Simulation summary

Within WC, tetragonal ZnCd2HgS4 (P-42m) is found to have a bulk modulus B0 of 66 GPa.

trigonal V2W (P-3m1) was studied in PBEsol, where its bulk modulus B0 equals 238 GPa.

monoclinic SrCaCd4Se6 (C2) was studied in PBEsol, where its bulk modulus B0 equals 60 GPa.

FeAu7 (Fm-3m) was studied in HSE06 (remark: not the ground state), where its bulk modulus B0 equals 125 GPa.

Ti2Pt2GeSi (P-4m2) was studied in PBEsol, where its bulk modulus B0 equals 174 GPa.

TiRhAl2 (P-6m2) was studied in r²SCAN, where its bulk modulus B0 equals 140 GPa.

Within PBEsol, monoclinic InGa3Al2Sb6 (Cm) is found to have a bulk modulus B0 of 50 GPa.

Within MACE-MPA-0 (machine-learned potential), orthorhombic CaB2C2 (Pnnm) is found to have a bulk modulus B0 of 123 GPa.